Calculated properties

[r²SCAN+D3(BJ)+SOC] Cu3 Ge1 (Pm-3m, #221): formation energy = 0.0 eV per atom
[r²SCAN+D3(BJ)] Na3ReO4 (I-42m): formation energy = -1.8 eV per atom